Simulation summary

| crystal | symmetry | system | functional | result |
|---|---|---|---|---|
| Sc$_4$GaBiO | Cmcm, No. 63 | - | DFT-r2SCAN | electronic DOS at the Fermi energy 0.57 per eV per atom |
| HgGe2S2 | R-3m | - | r2SCAN+rVV10 | electron effective mass m* 0.30 m_0 |
| LaRuRhAs$_2$ | I$\bar{4}$m2, No. 119 | - | DFT-r2SCAN | computed E$_{gap}$ 0.00 eV |
| ScTi$_4$Rh$_5$ | P4/mmm, No. 123 | - | DFT-r2SCAN | average net Bader charge per Sc atom 1.54 e; average net Bader charge per Ti atom 1.46 e; average net Bader charge per Rh atom -1.48 e |
| TiZn | Pmma, No. 51 | - | DFT-r2SCAN | Ti 3d PDOS per atom integrated over occupied states 3.2; normalized first moment of the occupied Ti 3d projected density of states about E$_F$ -1.53 eV; Zn 3d PDOS per atom integrated over occupied states 9.9; normalized first moment of the occupied Zn 3d projected density of states about E$_F$ -7.36 eV |
| Pd$_2$AgBi | P4/mmm, No. 123 | - | DFT-r2SCAN | bare intraband plasma frequency ħω_p 5.07 eV; lowest bare plasma energy over all polarisations 4.94 eV; −ε$_1$/ε$_2$ at 633 nm 0.21; solar absorptance of an opaque sample 36 %; visible light transmittance of a 10 nm film 21 %; hyperbolic bandwidth 0.00 eV |
| MnIn$_2$Se$_2$S$_2$ | R3m, No. 160 | - | r2SCAN+rVV10 | atomic volume 24.6 Å^3/atom |
| LaAg$_2$Al$_2$ | P4/nmm, No. 129 | - | DFT-r2SCAN | atomic volume 21.4 Å^3/atom |
| Sr$_2$La$_2$MgMnO$_8$ | P4/mmm, No. 123 | - | r2SCAN+U shifted to the HSE06 gap | computed absorption onset relative to the band gap 0.77 eV; photon energy at which the direct absorption coefficient reaches 10 μm⁻¹ 3.10 eV; α at 589 nm (direct transitions only) 0.049 per μm; theoretical maximum power conversion efficiency of a 0.5 μm thick solar cell from direct absorption 10.2 % |
| Cu$_5$O$_4$(AsO$_4$)$_2$ | P$\bar{1}$, No. 2 | - | DFT-r2SCAN | hole effective mass m$_h$* at 2° from [010] 3.1 m_0; effective mass of holes at an angle of 11° to [10$\bar{1}$] 20 m_0; effective mass of holes at an angle of 22° to [111] 39 m_0 |
| C$_{22}$H$_{32}$NiO$_4$P$_2$S$_4$ | P$\bar{1}$, No. 2 | - | DFT-HSE06 | computed E$_{gap}$ 3.55 eV |
| YScS | Pmmn, No. 59 | - | DFT-HSE06 | computed E$_{gap}$ 0.00 eV |
| MgIr$_2$Si | Fm$\bar{3}$m, No. 225 | Mössbauer signal from 193Ir nuclei | DFT-r2SCAN | Ir Mössbauer shift δ (w.r.t. Ir metal) -0.81 mm/s; electric quadrupole splitting at the iridium nucleus 0.00 mm/s |
| Sr$_2$PtRuO$_6$ | C2/m, No. 12 | - | DFT-r2SCAN | second-order elastic constant C$_{44}$ 94.5 GPa; second-order elastic constant C$_{55}$ 32.1 GPa; second-order elastic constant C$_{66}$ 20.4 GPa; second-order elastic constant C$_{15}$ -0.3 GPa; second-order elastic constant C$_{25}$ 2.2 GPa; second-order elastic constant C$_{35}$ 34.5 GPa |
| Ba$_4$Bi$_2$S | C2/m, No. 12 | - | r2SCAN+rVV10 | Ba 5p PDOS per atom integrated over occupied states 6.0; centre of gravity of the occupied Ba 5p states with respect to the top of the valence band -13.87 eV; Bi 6s PDOS per atom integrated over occupied states 1.8; centre of gravity of the occupied Bi 6s states with respect to the top of the valence band -9.55 eV; Bi 6p PDOS per atom integrated over occupied states 4.9; centre of gravity of the occupied Bi 6p states with respect to the top of the valence band -1.06 eV |
| HfNb$_2$Au$_6$ | R$\bar{3}$m, No. 166 | - | DFT-r2SCAN | plasma energy 3.05 eV; rms electron group velocity at E$_F$ 4.36 ×10⁵ m/s; ρ$_0$ × λ 24.4 ×10⁻¹⁶ Ω m²; smallest intraband plasma frequency 2.78 eV; largest intraband plasma frequency 3.53 eV; figure of merit ρλ along the optimal transport axis 18.1 ×10⁻¹⁶ Ω m² |